[DFT-r2SCAN] In4N2PAs (I-4): wavenumber of the lowest-lying optical phonon at the Brillouin zone centre (negative if imaginary) = 73.46 cm-1
[DFT (LDA)] Ag10PtAu (Fmmm) (remark: doubtful: it includes the strain energy of another functional's geometry): ΔHf = 0.02 eV per atom
[DFT-PBEsol] Zn2Cd3S4Te (#160) (remark: doubtful: the gap is so narrow that the bands may be inverted): orientationally averaged effective hole mass (harmonic average) = 0.227 mₑ
[DFT-r2SCAN] Cu4PtNb (#216), (110)-plane biaxial strain: +1.6%: wavenumber of the lowest-lying optical phonon at the Brillouin zone centre (negative if imaginary) = 91.55 cm-1
[HSE12s] Sn4Ag4CaBa (#65): atomic volume = 26.2 Å3/atom
[DFT-PBEsol] PdPtHf4 (#123): bulk resistivity at room temperature = 15.0 micro-ohm cm
[SOGGA11] Tl3TaSe4 (I-43m) (remark: without LO-TO splitting): highest phonon wavenumber at q = 0 (without LO–TO splitting) = 269 cm-1
[DFT-r2SCAN] CsKScBiSe4 (P2/m): D_calc = 5.099 g/cm^3, mean distance to the closest neighbouring atom = 2.955 Å, cell length a = 7.316 Å, length of lattice vector b = 4.148 Å, c-axis lattice parameter = 8.301 Å, lattice parameter β (conventional cell) = 106.5 deg
[DFT-PBEsol] Na2PbHgCl6 (R3), -0.75% uniaxial strain along [1-100]: E_strain = 0.088 meV atom⁻¹, uniaxial stress (tension positive) = -0.142 GPa
[TASK] CsKTe (R-3m): electron band mass = 0.39 mₑ
[DFT-PBEsol] In3Zn3AsP2Te3 (#8): K0 = 56 GPa
[DFT (LDA)] Ca2LiPSe (#123), (001)-plane biaxial strain: -4.5%: E_strain = 49.51 meV atom⁻¹, half-trace of the in-plane stress tensor (compression negative) = -7.962 GPa